DFT results

gaseous Pb(OiPr)4
functional: PBE0-D3(BJ)
d(Pb-O), centre to ligand: 2.069 angstrom
q(Pb) of the central atom, IAO: 1.55 e
Bader charge of the central Pb atom: 2.02 e